Simulation summary

r2SCAN+rVV10 gives NiRhTe4 (space group #12) a mean atoms-in-molecules (AIM) charge on Ni of 0.08 e, a mean atoms-in-molecules (AIM) charge on Rh of -0.23 e and a mean atoms-in-molecules (AIM) charge on Te of 0.04 e.

r²SCAN gives LaMg4 (space group Immm) a mean atoms-in-molecules (AIM) charge on La of 0.56 e and a mean atoms-in-molecules (AIM) charge on Mg of -0.07 e.

r²SCAN gives AcZrAsO2 (space group Cmcm) a mean atoms-in-molecules (AIM) charge on Ac of 2.22 e, a mean atoms-in-molecules (AIM) charge on Zr of 2.14 e, a mean atoms-in-molecules (AIM) charge on As of -1.55 e and a mean atoms-in-molecules (AIM) charge on O of -1.40 e.

r2SCAN+U+rVV10 predicts that Ag2CuBr6 (space group #14) has a mean atoms-in-molecules (AIM) charge on Ag of 0.65 e, a mean atoms-in-molecules (AIM) charge on Cu of 0.80 e and a mean atoms-in-molecules (AIM) charge on Br of -0.35 e.

r²SCAN predicts that Sc6SiTe3S2 (space group #12) has a mean atoms-in-molecules (AIM) charge on Sc of 1.58 e, a mean atoms-in-molecules (AIM) charge on Si of -2.18 e, a mean atoms-in-molecules (AIM) charge on Te of -1.32 e and a mean atoms-in-molecules (AIM) charge on S of -1.65 e.

r2SCAN+rVV10 predicts that Rb3Ag2Cl5 (space group Immm) has a mean atoms-in-molecules (AIM) charge on Rb of 0.85 e, a mean atoms-in-molecules (AIM) charge on Ag of 0.58 e and a mean atoms-in-molecules (AIM) charge on Cl of -0.74 e.

r²SCAN gives Sr3Ge2Si2 (space group C2/m) a mean atoms-in-molecules (AIM) charge on Sr of 1.34 e, a mean atoms-in-molecules (AIM) charge on Ge of -1.23 e and a mean atoms-in-molecules (AIM) charge on Si of -0.78 e.

r²SCAN gives Ti2NbMn (space group #123) a mean atoms-in-molecules (AIM) charge on Ti of 1.03 e, a mean atoms-in-molecules (AIM) charge on Nb of -0.61 e and a mean atoms-in-molecules (AIM) charge on Mn of -1.45 e.